Within optB88-vdW//rev-vdW-DF2, CHCHCHCCH* → CHCHCH* + CHC* on Al-terminated NiAl(100) (remark: not checked against measurements) is found to have an energy change of the surface reaction, each species adsorbed on its own of -0.16 eV. HCOOH* → CHOH* + O* on Cp-precovered Mo(321) (2.4 Cp/nm²) (1.67 nm² cell) was studied in RPBE//rev-vdW-DF2 (remark: not checked against measurements; the layer has a lower arrangement that the search missed), where its energy change of the surface reaction, each species adsorbed on its own equals -1.08 eV. Within r2SCAN+rVV10//rev-vdW-DF2, ring ligand loss from adsorbed Mo(cyclo[CCHCHCHCHCH]) to give Mo* and cyclo[CCHCHCHCHCH]* on the Si termination of Mo$_{5}$Si$_{3}$(110) (remark: this method puts whole depositions too far uphill) is found to have an energy change of the surface reaction, each species adsorbed on its own of 1.55 eV. CH$_{3}$CH(CH$_{3}$)NCHCH$_{3}$* dissociating to CH$_{3}$CH(CH$_{3}$)NCCH$_{3}$* + H* on Al/Cu-terminated η2-CuAl(001) (b < c < a) was studied in optB88-vdW//rev-vdW-DF2 (remark: not checked against measurements), where its energy change of the surface reaction, each species adsorbed on its own equals 0.07 eV. the reaction Zr(CH3CH(CH2)CH3)Cp2Cl* + H* → ZrCp2Cl* + CH3CH(CH3)CH3* on Al-terminated D023-ZrAl3(110) was studied in optB88-vdW//rev-vdW-DF2 (remark: this method puts whole depositions too far uphill), where its energy change of the surface reaction, each species adsorbed on its own equals -0.91 eV. The reaction Nb-O + HBr → Nb-Br + H-O of one molecule with one Nb-O bond in amorphous Nb$_{2}$O$_{5}$ network (at one 3.39 Å bond picked for a low transition state, with the attacked Nb bonded to 5 O, and the leaving O to 2 Nb at angles of 113° and 134° to the bond) was studied in rev-vdW-DF2 on r2SCAN+rVV10 geometries (remark: the same calculation in r2SCAN+rVV10 missed its lab check on reaction energies; a learned potential made the glass; other bonds change too; the search is unsure in glasses with a metal; the molecule falls apart with no barrier; the attacked bond doesn't fully break; counted from a lower form of the glass), where its ΔE$_{rxn}$ (vs. free molecule + empty glass, negative = favourable) equals -0.80 eV. The reaction Al-O + H2 → Al-H + H-O of one molecule with one Al-O bond in amorphous Al$_{3}$O$_{3}$N network (at one 1.76 Å bond picked as typical, with the attacked Al bonded to 2 O and 2 N, and the leaving O to 3 Al at angles of 93° and 137° to the bond) was studied in r2SCAN on r2SCAN+rVV10 geometries (remark: the same calculation in r2SCAN+rVV10 missed its lab check on reaction energies; a learned potential made the glass; other bonds change too; the search is unsure in glasses with a metal; the attacked bond doesn't fully break), where its ΔE$_{rxn}$ (vs. free molecule + empty glass, negative = favourable) equals 2.24 eV. Within RPBE//rev-vdW-DF2, the reaction SiH3CH3* → CH3* + SiH3* on Si-terminated MnP-type RhSi(011) (axes b < a < c) precovered with 4.4 CH2CHCH2 per nm² (1.58 nm² cell) (remark: not checked against measurements; the layer rearranges into a higher form than its reference, and a lower one may exist) is found to have an energy change of the surface reaction, each species adsorbed on its own of 0.68 eV. the elementary step SiHCl$_{3}$* → SiHCl$_{2}$* + Cl* on CoSi(100) (Co/Si termination, PF$_{3}$ precoverage 4.3 nm⁻²) (1.17 nm² cell) was studied in RPBE//rev-vdW-DF2 (remark: not checked against measurements; an adsorbed state may be short-lived), where its energy change of the surface reaction, each species adsorbed on its own equals 0.46 eV. Within ωB97M-V//r2SCAN+rVV10, the ligand transfer F* + SiCl4 → Cl* + SiFCl3, which hands Cl to a top In atom (originally bonded to 6 F; already with 2 Cl in place of as many F) on InF$_{3}$(01$\bar{1}$2) slab (1.17 nm² cell) (remark: not checked against measurements; other bonds change too) is found to have an energy of reaction between the separated reactants and the separated products of -0.21 eV, an energy change from the separated reactants to the products as adsorbed, desorption not included of -1.00 eV and a reaction energy of the product desorption step of 0.79 eV. surface-bound Si(CH$_{3}$)$_{2}$(N(C(CH$_{3}$)(NCH$_{3}$))(CH$_{3}$)) splitting into surface-bound Me-amd and Si(CH$_{3}$)$_{2}$ on Co(0001) (Me-amd: N,N'-dimethylacetamidinate) was studied in RPBE//rev-vdW-DF2 (remark: not checked against measurements), where its energy change of the surface reaction, each species adsorbed on its own equals -0.17 eV. Within optB88-vdW//rev-vdW-DF2, the H-transfer step from adsorbed NH$_{2}$N to the Rh(100) surface, NH$_{2}$N* → NHN* + H* (remark: not checked against measurements) is found to have an energy change of the surface reaction, each species adsorbed on its own of -0.62 eV.